Simulation summary

With r2SCAN-D4//rev-vdW-DF2, we obtain for solid B3N9Cl6 (SMILES N#[N+]N1[B-](Cl)(Cl)N([N+]#N)[B-](Cl)(Cl)N([N+]#N)[B-]1(Cl)Cl) (molecular crystal, sp. gr. P21/c, Z(primitive) = 4) (remark: the same calculation in rev-vdW-DF2 missed its lab check on differences between like compounds; melting and decomposition are ignored; a very soft mode may overstate the entropy and pressure) a log10 of the 0 °C saturation vapor pressure in Pa of 1.2, a log10 of the 25 °C saturation vapor pressure in Pa of 2.6, a log10 of the 50 °C saturation vapor pressure in Pa of 3.7, a log10 of the 100 °C saturation vapor pressure in Pa of 5.6 and a sublimation temperature at 1 Torr vapor pressure of 289 K.
With LAK on r2SCAN+rVV10 geometries, we obtain for 2H-MoTe2:Nb (P63/mmc, [Nb] = 5.4×10²⁰ cm⁻³, 4.17% of Mo sites) (layered crystal in bulk form, neutral dopant superlattice, r2SCAN+rVV10 cell parameters of the undoped host, SOC excluded) (remark: not checked against measurements) an E_K − E_c in the undoped host of 0.172 eV, a Δ energy of the K conduction valley above the CBM, doped vs. undoped of 0.015 eV, a K valley depth below the valence band maximum (undoped host) of 0.025 eV and a Δ(E_VBM − E_K) of the valence valley at K on doping of -0.017 eV.
With r2SCAN+rVV10, we obtain for polar orthorhombic (Pca21) ZrO2 with Sc on 12.5% of the cation sites and compensating vacancies on 3.12% of the O sites (clamped to the polar phase's (001) plane at -2% biaxial strain, in its own lowest orientation, one quasi-random Zr28Sc4O62 cell) (remark: not checked against measurements; the polar phase is strongly distorted) a total energy relative to the ferroelectric orthorhombic (Pca2_1) film of -24.3 meV per formula unit.
Calculations on the elementary step HCOOH* + Br* → HCOO* + HBr* on Mo(111) with harmonic transition-state theory on optB88-vdW//rev-vdW-DF2 (remark: the same calculation in rev-vdW-DF2 missed its lab check on barriers; the path's real top is probably higher; only an estimate, as no saddle converged) yield a log10 of the forward rate constant in site⁻¹ s⁻¹ at 200 °C and unit coverages of -1.3, a log10 of the forward rate constant in site⁻¹ s⁻¹ at 300 °C and unit coverages of 1.4, a log10 of the forward rate constant in site⁻¹ s⁻¹ at 400 °C and unit coverages of 3.2 and a log10 of the reverse reaction rate per site in s⁻¹ at unit coverages and 300 °C of 12.5.
Calculations on the reaction Hf* + 4 F* + NMe3(g) → Hf vacancy + HfF4(NMe3)(g) at a top Hf atom (originally bonded to 6 F; already out on the surface, 6.3 Å from its lattice site) on F-terminated m-HfO2(-111) (18.3 F nm⁻²) (after surface restructuring, in a cell of 1.31 nm²) with HSE06-D3(BJ)//r2SCAN+rVV10 (remark: not checked against measurements; the surface has many rebuilt forms, and lower ones may exist; the surface is metastable, as it has a lower form) yield a total reaction energy per atom removed of 1.30 eV.
Calculations on bulk GaN (P63mc) in which mercury occupies 2.78% of the gallium positions (impurity density 1.2×10²¹ cm⁻³) (non-SOC calculation, ordered array of neutral impurities, host at its undoped r2SCAN lattice constants) with r2SCAN (remark: not checked against measurements; its carriers are neither clearly free nor bound) yield a magnetic moment per dopant atom of 1 Bohr magnetons, an on-site magnetic moment of mercury of 0.08 Bohr magnetons and a mag. moment on the atoms bonded to Hg of 0.47 Bohr magnetons.
With PBE0-D3(BJ)//ωB97X-D3(BJ), we obtain for the gas-phase ligand exchange between Mo(N(CH3)2)4 and SiH2Cl2 yielding Mo(N(CH3)2)3(SiHCl2) and HN(CH3)2 (remark: not checked against measurements) a H(products) − H(reactants) at 298 K of 12.2 kJ/mol.
Calculations on the second transition state in the aqueous oxidation of the Si-H bond of SiH(OH)2-H by HO2⁻ (3 further explicit waters, etchant at 1 mol/L, multistep oxidation; at this point: H-O forms, Si-H breaks, O-O breaks and H transfer) with ωB97M-V/SMD//B3LYP-D4 (remark: probably too high, as this functional overestimates saddles with a long O-O bond) yield a Si–H(leaving group) Wiberg bond index of 0.53, an IAO partial charge of the central Si of 1.46 e and an IAO atomic charge on the departing H atom of -0.20 e.
With ωB97M-V//r2SCAN+rVV10, we obtain for adsorbed Si2Cl6 on the clean p(2×2)-reconstructed Si0.5Ge0.5(100) surface with buckled dimers (coverage 0.82 per nm², reacted: split into Si2Cl5 (on Ge) and Cl (on Si), 1 Si-Cl bond opened) (remark: the same calculation in r2SCAN+rVV10 missed its lab check; one random arrangement of the alloy; other products may be lower) a reactive adsorption energy relative to the gas-phase molecule (negative = exothermic) of -2.78 eV.
With LAK on r2SCAN geometries, we obtain for the F-43m phase of BP with S-for-P substitution at 6.25% of the P positions (doping level 2.7×10²¹ cm⁻³) (non-SOC calculation, ordered array of neutral impurities, host at its undoped r2SCAN lattice constants) (remark: not checked against measurements) a doping-induced valence band edge shift (aligned at the host cores) of -0.161 eV, a valence-band-edge spectral weight after doping of 98 %, a S-projected weight of the valence-band edge of 2.2 %, a doping-induced conduction band edge shift (aligned at the host cores) of -0.155 eV, a band-unfolding weight of the CBM state of 97 % and a S contribution to the conduction band minimum of 6.7 %.
Calculations on C on O's site next to Ta on Hf's site in monoclinic HfO2 (P21/c) (charge -1, on the O site with 4 Hf at 2.14 to 2.25 Å, atom: Ta with 1 C at 1.96 Å and 6 O at 2.02 to 2.28 Å, part of the defect) with r2SCAN ΔSCF (remark: such values missed their lab check, which had only other elements; the frozen core may make Ta's shifts 10 to 20% too large) yield a Ta 4f core-level shift with respect to Ta_Hf in the +1 charge state of -2.12 eV, an initial-state contribution to the Ta 4f core-level shift relative to substitutional Ta on the Hf site in charge state +1 of -1.79 eV and a final-state relaxation contribution to the Ta 4f BE shift (reference: Ta on the Hf sublattice at charge +1) of -0.33 eV.
With HISS, we obtain for N at the O position (N_{O}) in hexagonal lanthana (P-3m1) (total spin moment of 1 μB in the +2 charge state and 0 μB in the +1 charge state) (remark: one charge is never the lowest (negative U); the host also self-traps holes; such values missed their lab check) a FWHM at 0 K of the luminescence from hole capture by a centre of charge +1 of 0.50 eV.
Calculations on Cr at the Sb position (Cr_{Sb}) in monoclinic BiSbTe3 (P2/m) (alloy with an ordered atomic arrangement) with DD-RSH-CAM (remark: a further charge may be stable; this method missed its lab check) yield a highest stable charge state of 0.00 e and a lowest thermodynamically stable charge state of -1 e.
Calculations on a Zn atom (bonded to 4 O; 2.58 Å from the defect) at interstitial H (charge +1; as a hydroxyl; nearest metals Zn at 2.4 Å, Zn at 2.4 Å, Zn at 2.6 Å, Zn at 2.6 Å and In at 2.6 Å) in a-In-Zn-O (cation ratio In:Zn = 1:3) with LAK on r2SCAN geometries (remark: such values missed their lab check; a learned potential made the glass) yield an electric quadrupole interaction constant C_Q(⁶⁷Zn) of 24.0 MHz.
Calculations on Ge on Y's site next to a vacancy of O in cubic Y2O3 (Ia-3) (charge 0, spin 1/2, on the Y site with 6 O at a mean 2.28 Å, about C1 symmetry, nucleus: Y with 5 O at 2.16 to 2.35 Å, 3.68 Å from the atom with the most spin) with r2SCAN on HSE06 geometries (remark: this charge is never the stable one) yield a Voronoi spin population of the atom of 0.057 electrons.
With optB88-vdW//rev-vdW-DF2, we obtain for the reaction AlH(CH3)2* → AlH(CH3)* + CH3* on Al-terminated Al3Ta(110) precovered with 8.6 CH3O per nm² (1.4 nm² cell) (remark: the same calculation in rev-vdW-DF2 missed its lab check on clean surfaces' barriers; the layer has a lower arrangement that the search missed; the surface itself rearranges; the layer rearranges into a higher form than its reference, and a lower one may exist; only an estimate, as no saddle converged; it binds differently on the clean surface) a transition-state energy relative to that on the clean surface, both referenced to the gas phase of 1.53 eV.
Calculations on a Cl atom (bonded to W) of intact adsorbed WCl5 on clean, distorted cubic TaN(100) surface (coverage 0.65 × 10¹⁴ cm⁻²) with PBEsol ΔSCF on r2SCAN+rVV10 geometries (remark: its lab check passed, but had no case like this; the thin slab distorts; the surface is metastable, as it has a lower form; the slab is probably too thin, so it may be 0.4 eV off) yield a Cl 2p3/2 core-level binding energy relative to E_F (calibrated against one experimental peak) of 197.76 eV.
Calculations on Pca21-phase Hf0.5Zr0.5O2 doped with 6.25% Gd and 3.12% Ti (cation-site basis) and containing 1.56% compensating O vacancies (O-site basis) (fully relaxed Zr15Hf14Gd2TiO63 supercell, one special quasi-random structure) with HSE06 (remark: not checked against measurements) yield an a of 5.263 Å, a unit-cell edge b of 5.075 Å and a unit-cell dimension along the c axis of 5.102 Å.
Calculations on the etch step (*O)3Si(OH) + HF(g) → (*O)2SiF(OH) + *OH (HF breaking the Si-O back bond) on amorphous SiO2 with 1.4 free OH per nm² (at the Si that starts bonded to O at 1.62, O at 1.63, O at 1.65 and O at 1.66 Å, whose 1.66 Å bond breaks, 1.45 nm² cell) with RPBE//r2SCAN+rVV10 (remark: r2SCAN+rVV10 missed its lab check on barriers; one patch of a glass that a learned potential made; one site of one small amorphous model; the surface is metastable, as it has a lower form) yield an activation energy E_a with respect to the adsorbed reactant state of 0.98 eV.
Calculations on the etch step (*N)SiCl3 + HF(g) → *NH + SiCl3F(g) (HF breaking the last Si-N back bond; once the site has reacted with 2 HCl) on β-Si3N4(0001) at surface densities of 6.0 Cl nm⁻² and 6.0 NH nm⁻² (1.50 nm² surface cell) with transition-state theory on HSE06-D3(BJ)//r2SCAN+rVV10 with a CCSD(T) cluster correction (remark: r2SCAN+rVV10 missed its lab check on barriers; a higher saddle may lie on the way; includes the strain of a crowded layer) yield a log₁₀ of the barrier-crossing rate (s⁻¹ per free site) from the gas phase at 25 °C and 1 Torr of -11.2, a log₁₀ of the barrier-crossing rate (s⁻¹ per free site) from the gas phase at 250 °C and 1 Torr of -5.5, a log₁₀ of the barrier-crossing rate (s⁻¹ per free site) from the gas phase at 600 °C and 1 Torr of -2.3 and a log10(k/s⁻¹) for barrier crossing from the adsorbed state at 25 °C of -3.9.
Calculations on a Fe interstitial defect (Fe_{i}) in tetragonal WSi2 (tungsten disilicide) (I4/mmm) with optB86b-vdW on r2SCAN geometries (remark: not checked against measurements; may not be converged with the cell's size) yield a dissolution energy of Fe, referenced to bulk Fe of 2.97 eV.
Calculations on a C atom (in a molecule with no bond to the surface; bonded to 2 C; one of 2 alike) of intact adsorbed 3-hexyne on hydroxylated α-Al2O3(0001) (15.3 bridging OH/nm²) (coverage 0.73 × 10¹⁴ cm⁻²) with HSE06 ΔSCF on r2SCAN+rVV10 geometries yield a C 1s BE (vs. E_vac of the adsorbate-free surface, one-point calibration to experiment) of 289.20 eV.
Calculations on a cluster of 5 Re atoms on the bare MgO(100) surface (no reaction with the surface) with PBEsol (remark: the same calculation in r2SCAN+rVV10 missed its lab check; the flat form isn't level) yield a heaped or upright form energy, taken relative to the flat-lying form of -0.94 eV.
Calculations on Re at the Ti position (Re_{Ti}) in antiferrodistortive STO (total spin moment of 1 μB in the +2 charge state and 2 μB in the +1 charge state) with HSE06 (remark: the carrier changes its orbital on the way; depends on the cell's size; may include a distortion of the host itself; from an extrapolated curve; such barriers missed their lab check, and real ones can be far lower) yield an electron capture barrier E_b (classical, CCD, initial charge state q = +2) of 0.00 eV and a classical barrier for hole capture at charge state +1 (configuration-coordinate diagram) of 0.52 eV.
Calculations on gaseous GaMe(OMe)2 (name: dimethoxo(methyl)gallium) with G0W0@ωB97X-D3(BJ)//ωB97X-D3(BJ) (remark: not checked against measurements) yield an IE of occupied level 8, numbered from the top with degenerate levels merged of 14.8 eV, an IE of occupied level 9, numbered from the top with degenerate levels merged of 15.1 eV, an IE of occupied level 10, numbered from the top with degenerate levels merged of 15.6 eV, an IE of occupied level 11, numbered from the top with degenerate levels merged of 16.4 eV, an IE of occupied level 12, numbered from the top with degenerate levels merged of 21.7 eV and an IE of occupied level 13, numbered from the top with degenerate levels merged of 22.6 eV.
With LDA on r2SCAN+rVV10 geometries, we obtain for an antipolar Pbca ZrO2 (001) slab in vacuum (6 cation layers) (10.1 × 5.3 × 5.1 Å indexing cell, bare, 1 Zr replaced by Si per 53 Å² cell, dopants in the second cation layer) (remark: the same calculation in r2SCAN+rVV10 missed its lab check) a segregation energy E_seg with respect to the middle of the film (negative values favor segregation) of -1.321 eV per Si.
With rev-vdW-DF2, we obtain for the reaction SiH3CH3* → CH3* + SiH3* on Ni/Si-terminated NiSi(111) precovered with 1.9 (Cp) per nm² (1.54 nm² cell) (remark: this method missed its lab check on clean surfaces' barriers; the clean surface was searched harder than the layer; only an estimate, as no saddle converged; the clean surface's cell may differ in width; it binds differently on the clean surface) a transition-state energy relative to that on the clean surface, both referenced to the gas phase of -0.33 eV.
Calculations on Be on Ta's site in amorphous Ni50Ta50 (mean over sites) with RPBE on r2SCAN geometries (remark: not checked against measurements; a learned potential made the glass; only 2 sites gave a value) yield an E_sub (vs. bulk Be and bulk Ta) of -0.03 eV.
Calculations on an O atom (neighbours Zn at 1.88 Å (which has 4 O), Zn at 2.01 Å (4 O), In at 2.17 Å (4 O), In at 2.38 Å (4 O); 2.62 Å from the defect) at an O vacancy holding one H (charge -1; as H on metal; the missing O was bonded to 1 In, 1 Ga and 2 Zn; nearest metals Ga at 1.9 Å, Zn at 2.1 Å, In at 2.4 Å, Zn at 2.6 Å and In at 3.3 Å) in amorphous In-Ga-Zn oxide (In:Ga:Zn = 1:1:4) with r2SCAN (remark: not checked against measurements; a learned potential made the glass; it may ionize in a larger cell; metals trap two of the electrons, and in HSE06 such forms are almost never as stable as charge +1; without the cell's charged background, about 0.2 eV higher per unit of positive charge; with the core hole its sign may differ) yield an O 1s BE shift (initial state only) vs. mean O BE of the defect-free film of 0.02 eV and a defect-induced initial-state shift in the O 1s binding energy of the same atom of -0.78 eV.
With ωB97M-V/SMD//B3LYP-D4, we obtain for the fourth transition state in the aqueous cleavage of the Si-N bond of SiF2-NH in the ring SiF2NH(SiH2NH) (a cluster model of silicon nitride) by water (helped by H3PO4) (3 further explicit waters, etchant at 1 mol/L, associative path; at this point: H transfer) a Si–N(leaving group) Wiberg bond index of 0.64, an IAO partial charge of the central Si of 1.84 e and an IAO atomic charge on the departing N atom of -1.20 e.
With PBEsol, we obtain for Hf0.5Zr0.5O2 in the polar orthorhombic Pca2_1 structure with Sr replacing 3.12% of the cations and O vacancies on 1.56% (compensating) and 1.56% (uncompensated) of the O sites (cell relaxed to zero stress, single Zr16Hf15SrO62 SQS, all units switched together through Pbcm, oxygen penetrating the cation planes) (remark: the same calculation in r2SCAN+rVV10 missed its lab check; real films switch at far lower fields) a forward intrinsic coercive field (maximum-slope estimate from the switching path) of 16.5 MV/cm and an E_c,int from the path's maximum slope, backward direction of 16.9 MV/cm.
Calculations on the splitting of surface-bound HCOOH into surface-bound HCOO and H on the ruthenium (0001) surface already carrying 1.3 cyclopentadienyl ligands per square nanometer (surface cell area 1.59 nm²) with harmonic transition-state theory on optB88-vdW//rev-vdW-DF2 (remark: the same calculation in rev-vdW-DF2 missed its lab check on clean surfaces' barriers; any barrier to entering the layer is left out) yield a log10(reaction probability per collision from the gas) at 300 °C, site blocking by the layer ignored of 0.0.